Computed values

Formula	Space group	System	Functional	Net magnetic moment [μB per atom]
trigonal Ti3VS3Se5	P3m1	-	HSE06+D3(BJ)	0.09
rhombohedral Cr5Al2CN2	R-3m	cell parameters taken from Ti5Al2CN2	r²SCAN	1.25